Computed values

At the LDA level, NbW2C2N [P3m1] ((0001)-plane biaxial strain: +1%) shows a calculated electronic band gap of 0.00 eV.